Calculated properties

Task: estimate the r²SCAN+rVV10 result for the reaction As-Se + HCl → As-Cl + H-Se of one molecule with one As-Se bond in amorphous As$_2$Se$_3$ network (at the saddle point for breaking a typical 2.41 Å bond between the As under attack (3 Se neighbors) and the leaving Se (2 As neighbors, bond angle 93°)) (remark: a learned potential made the glass; the highest of 2 saddles).
Answer: Bader charge of the attacked As 0.54 e, Bader charge of the leaving Se -0.23 e, Bader charge of the molecule's Cl -0.54 e and Bader charge of the transferred H 0.24 e